Calculated properties

| Crystal | System | Method | Remark | Result |
|---|---|---|---|---|
| amorphous SiO2 surface with 4.1 OH nm⁻² | etch step (*O)3Si(OH) + HF(g) + HF(g) → (*O)2SiF(OH) + *OH + HF(g) (HF breaking the Si-O back bond, with a second HF as the proton's relay), at a site where one Si atom starts bonded to O at 1.60, O at 1.63, O at 1.64, O at 1.64 Å, 1.45 nm² cell | transition-state theory on HSE06-D3(BJ)//r²SCAN+rVV10 | r2SCAN+rVV10 missed its lab check on barriers; one patch of a glass that a learned potential made; one site of one small amorphous model; the surface is metastable, as it has a lower form | log10 of the first-order rate constant in s⁻¹ for reaction of the adsorbed reactant at 25 °C -5.1; log10 of the first-order rate constant in s⁻¹ for reaction of the adsorbed reactant at 250 °C 2.2; log10 of the first-order rate constant in s⁻¹ for reaction of the adsorbed reactant at 600 °C 6.0 |
| otherwise clean Si(001)-2×1, strained by +3.0% in its plane | reaction GeH3* → GeH2* + H* (decomposition of an adsorbed fragment; the group's H moves to a surface Si atom that is two bonds from its site, and its Ge atom bonds to a surface Si atom that is bonded to its site) at the two atoms of one dimer (Si-GeH3 and Si-H), 2.51 nm² cell | transition-state theory on r²SCAN+rVV10 | this method missed its lab check on barriers; a bare dimer is flat rather than buckled in some state; on this stretched face a flat dimer may be lower; the path was followed in a higher electronic state | log10[k(400 °C)/s⁻¹] 8.0; log10[k(600 °C)/s⁻¹] 8.9; log10[k(800 °C)/s⁻¹] 9.5; log10[k(1000 °C)/s⁻¹] 10.0 |
| clean Si(001)-(2×1) apart from the reaction site | reaction SiH2* → SiH* + H* (decomposition of an adsorbed fragment; the group's H moves to a surface Si atom that is bonded to its site) bridging neighbouring atoms of two dimers in one row (Ge and Ge), 2.36 nm² cell | transition-state theory on rev-vdW-DF2//r²SCAN+rVV10 | r2SCAN+rVV10 missed its lab check on barriers; a state with two lone dangling bonds may have a lower, spin-polarized form | log10[k(400 °C)/s⁻¹] 8.0; log10[k(600 °C)/s⁻¹] 9.2; log10[k(800 °C)/s⁻¹] 9.9; log10[k(1000 °C)/s⁻¹] 10.4 |
| bare β-Si3N4(0001) | reaction Si2Cl6 → SiCl3* + SiCl3* (dissociative adsorption; SiCl3 = trichlorosilyl), 1.50 nm² cell | transition-state theory on RPBE//r²SCAN+rVV10 | r2SCAN+rVV10 missed its lab check on barriers | log10 of the first-order rate constant in s⁻¹ for barrier crossing from the adsorbed state at 100 °C -7.3; log10 of the first-order rate constant in s⁻¹ for barrier crossing from the adsorbed state at 200 °C -2.9; log10 of the first-order rate constant in s⁻¹ for barrier crossing from the adsorbed state at 300 °C -0.1; log10 of the first-order rate constant in s⁻¹ for barrier crossing from the adsorbed state at 400 °C 1.9 |